First-principles data

Formula	Symmetry	Case	Functional	Remark	Result	expt.
B2 MgAg	-	-	GGA-PBEsol	-	lattice parameter along the a axis 3.283 Å; density 6.203 g cm⁻³; average nearest-neighbor distance 2.843 Å; shortest center-to-vertex distance in the Mg coordination polyhedron 2.843 Å; largest Mg–ligand distance in the first coordination shell 2.843 Å	a = 3.31 Å (β', powder, 295 K, slightly Ag-rich, 17.34 wt% Mg, X-ray diffraction), density = 6.013 g/cm³ (beta', single crystal, 350 K)
SnSi₂O₆	C2	-	GGA-PBE	-	average volume per atom 14.9 Å^3/atom	-
Sn3S2Te	P-3m1	on the lattice of Pb3S2Te	PET-MAD-S 1.6 (machine-learned potential)	without LO-TO splitting	highest phonon wavenumber at q = 0 (without LO–TO splitting) 165 cm^-1	-
Li₄NiPdAs₄	C2/m	ε_biax = -1% in the (001) plane	GGA-PBEsol	-	largest Ni–ligand distance in the first coordination shell 2.712 Å; strain perpendicular to the (001) plane 0.447 %	-
InAlPSb	Pmm2	ε_biax = -1% in the (001) plane	revPBE+D3(BJ)	-	lowest optical phonon frequency at Γ (imaginary shown as negative) 55.40 cm^-1	-
Co₂Pt₅NiSi₈	Cm	uniaxial strain ε = -1% along [100]	MACE-MPA-0 (machine-learned potential)	-	average volume per atom 14.0 Å^3/atom	-
HgCdSeTe	Pmm2	(010) plane strained biaxially by -4.5%, remaining dimensions unchanged	HSE	-	computed band gap 0.64 eV	-
CuGaS₂	P3m1	-	PET-OMAD-S (machine-learned potential)	-	lowest optical phonon frequency at Γ (imaginary shown as negative) 57.46 cm^-1	-
ordered Ge₀.₇₅Si₀.₂₅	P3m1	ε_biax = +0.75% in the (0001) plane	r²SCAN	-	strain perpendicular to the (0001) plane -0.194 %	-
Li₂AuCuCd₄	R3m	-	PET-OMAD-S (machine-learned potential)	-	second-order elastic constant C44 17.48 GPa; Poisson's ratio νH in the Hill approximation 0.369; polycrystalline P-wave velocity 3.144 km/s; polycrystalline transverse sound velocity 1.431 km/s; Debye temperature derived from elastic moduli 187.3 K	-
ordered Ta₀.₅Nb₀.₅P	P6̄m2	-	r²SCAN	-	N(E) within ~0.2 eV of EF 0.583 states/eV per atom; average band velocity magnitude at EF 3.588 10⁵ m/s	-
Hf₅C₂N₃	R3̄m	ε_biax = -3% in the (0001) plane	GGA-PBE	-	average volume per atom 11.5 Å^3/atom	-